Simulation summary

Task: estimate the r2SCAN+U result for BaCu2O4 [#65].
Answer: elongation of the Wulff shape 1.49, flatness of the crystal's equilibrium form 1.48, surface area fraction of the dominant form on the equilibrium crystal shape 76 %, average surface energy of the equilibrium crystal shape 0.49 J m⁻², energy of formation of a 5 nm nanocrystal -1.352 eV per atom and Wadell sphericity of the Wulff polyhedron 0.78